Simulation summary

Within r²SCAN+D3(BJ)+SOC, AsBi2In6Ti15 (Fmmm, no. 69) (remark: doubtful: it includes the strain energy of another functional's geometry) is found to have a formation energy per atom of -0.28 eV atom⁻¹.
ordered In0.25Al0.75P (Amm2, no. 38) (-2% (100) biaxial strain) was studied in r²SCAN0, where its theoretical minimum vertical band gap equals 2.924 eV.
Within r²SCAN, Ta5V3 (P4/mmm, no. 123) (+2% (001) biaxial strain) (remark: doubtful) is found to have an elastic strain energy of 9.955 meV atom⁻¹.
Cu2HfZn (P4/mmm, no. 123) was studied in BEEF-vdW, where its volume per atom equals 15.3 Å3/atom.
Within r²SCAN+SOC, ordered BaZn0.5Cd0.5 (Imm2, no. 44) (remark: doubtful: it includes the strain energy of another functional's geometry) is found to have a formation energy per atom of -0.20 eV atom⁻¹.
Within MS1, CsNiO2 (Cmcm, no. 63) (ferromagnetic) is found to have a theoretical bandgap energy of 0.00 eV.
B3Bi3InP (Pmm2, no. 25) was studied in LAK, where its mean density of states in a window of roughly ±0.2 eV centred on EF equals 0.186 states/eV per atom.
Within PBEsol, Ca2MgMoO6 (P-1) (on the lattice of Sr2MgMoO6) (remark: doubtful) is found to have a median of the optical transition energies of 6.766 eV.